GGA-PBEsol run on MgPb3S4 in C2/m finished: formation energy from the elements = -0.75 eV per atom